compound	space group	method	remark	Hill shear modulus [GPa]	Young's modulus E in the Hill approximation [GPa]	C11 [GPa]	C12 [GPa]	C13 [GPa]	C33 [GPa]
RuCuAl4	I422	PET-OMat-S (machine-learned potential)	doubtful: the cell is unstable against strain in DFT	30.12	79.80	113.2	105.6	24.94	149.6